Calculated properties

With r2SCAN meta-GGA, we obtain for S_Si-H_i in Si-I (charge +1, C3v symmetry, local vibrational mode: the highest of 2, mainly a stretch of Si-H) a harmonic wavenumber ν̃ of 1977 cm^-1, an ω_harm (64-site cell, 1 k-point) of 1966 cm^-1, a harmonic frequency with the defect's H replaced by D of 1420 cm^-1 and a harmonic wavenumber for ²⁸Si → ³⁰Si substitution at a site 1.51 Å from the H atom of the defect of 1976 cm^-1.